First-principles data

ScHf2Sn (space group Cmcm) / r2SCAN meta-GGA / rms electron velocity at the Fermi level: 2.64 10⁵ m/s
Ga5As3Se3 (space group Pmm2), (100)-oriented surface / r2SCAN meta-GGA / γ_surf: 0.56 J m-2
9R-BaRuO3 / time-dependent LDA / main EELS peak energy (TDDFT): 27.5 eV
V3GaN (space group Cmcm) / GGA-PBEsol / net magnetization: 0.00 μB per atom
La3Pt4 (space group R-3) / r²SCAN+D4 / E_f: -1.22 eV/atom
cryolite-type Na3TiF6 / r²SCAN+U (remark: without LO-TO splitting) / highest phonon wavenumber at q = 0 (without LO–TO splitting): 535 cm-1
YbAgS2 (space group I4_1/amd) / r2SCAN meta-GGA / E_f: -1.38 eV/atom
Tl2GeSe3 (space group P-1) / HSE06 hybrid DFT / computed minimum vertical gap between the valence and conduction bands: 1.98 eV / computed SOC-corrected band gap: 1.71 eV; vs lab value: band gap = 1.7 eV (triclinic)
Zr4N3 (space group R-3m) / r2SCAN meta-GGA (remark: the magnetic order is undecided) / max. atomic moment: 0.11 Bohr magnetons / magnetic polarization J: 0.08 T / absolute DOS spin polarization at EF: 14 % / lowest energy among non-FM spin configurations, referenced to FM: 3 meV per magnetic atom
LaYO2(O2) (space group P2_1/m) / r²SCAN0 / E_f: -3.16 eV/atom
ordered Ti2Ga0.5Al2.5 (space group P4/m) / linear response in r²SCAN / electron-phonon coupling parameter λel-ph: 0.28
β-MnS (space group F-43m) / HSE06 hybrid DFT / computed minimum vertical gap between the valence and conduction bands: 3.35 eV